First-principles data

Pt1 S1 Se1 [P2_1/c] by PBEsol => mean distance from Pt to its 4 nearest neighbours 2.364 Å
Pd3PtSe4S4 [P-1] by PBEsol => mean distance from Pt to its 4 nearest neighbours 2.371 Å
Zr2RuPtNi2Si4 [C222] by PBE => mean distance from Pt to its 4 nearest neighbours 2.384 Å
Pd1 Pt3 S4 Se4 [P-1] by PBEsol => mean distance from Pt to its 4 nearest neighbours 2.354 Å